First-principles data

Within HSE06@PBE, ZrSiC2 (P3m1) (remark: doubtful: the step to a band edge, which was taken from another method's bands, may not hold here) is found to have a calculated direct band gap of 0.920 eV.